Simulation summary

Within DFT-r2SCAN, ordered CaBiO2I0.25Br0.75 [Cm] (remark: doubtful: it includes the strain energy of another functional's geometry) is found to have an alloy formation enthalpy from the Cmcm parent compounds CaBiO2I and CaBiO2Br of 3.191 meV/atom.

Within r²SCAN50, ordered CaBiO2I0.5Br0.5 [Pm] (remark: doubtful: it includes the strain energy of another functional's geometry) is found to have an alloy formation enthalpy from the Cmcm parent compounds CaBiO2I and CaBiO2Br of 3.967 meV/atom.

ordered CaBiO2I0.75Br0.25 [Cm] was studied in r²SCAN50 (remark: doubtful: it includes the strain energy of another functional's geometry), where its alloy formation enthalpy from the Cmcm parent compounds CaBiO2I and CaBiO2Br equals 2.915 meV/atom.